Simulation summary

Calculations on the Br interstitial in cubic W (wolfram) (Pm-3n) (in equilibrium with HBr and H2 at 1 bar each, compound phases excluded) with RPBE on rescaled r2SCAN geometries (remark: not checked against measurements) yield a log10 of the equilibrium concentration of dissolved Br in atoms per host atom at 100 °C of -135.3, a log10 of the equilibrium concentration of dissolved Br in atoms per host atom at 400 °C of -77.6 and a log10 of the equilibrium concentration of dissolved Br in atoms per host atom at 800 °C of -50.8.

With PBEsol on rescaled r2SCAN geometries, we obtain for the Br interstitial in tetragonal Al3Ru2 (I4/mmm) (in equilibrium with HBr and H2 at 1 bar each, compound phases excluded) (remark: not checked against measurements; the small cell strains the interstitial, raising its energy) a log10 of the equilibrium concentration of dissolved Br in atoms per host atom at 100 °C of -90.5, a log10 of the equilibrium concentration of dissolved Br in atoms per host atom at 400 °C of -52.8 and a log10 of the equilibrium concentration of dissolved Br in atoms per host atom at 800 °C of -35.3.

With PBEsol on rescaled RPBE geometries, we obtain for the Br interstitial in cubic Ni (nickel) (Fm-3m) (1 bar Br2 atmosphere, ferromagnetic host, assuming solid solution only with no compound formed) (remark: not checked against measurements; the small cell strains the interstitial, raising its energy) a log10 of the equilibrium concentration of dissolved Br in atoms per host atom at 100 °C of -87.1, a log10 of the equilibrium concentration of dissolved Br in atoms per host atom at 400 °C of -50.1 and a log10 of the equilibrium concentration of dissolved Br in atoms per host atom at 800 °C of -32.9.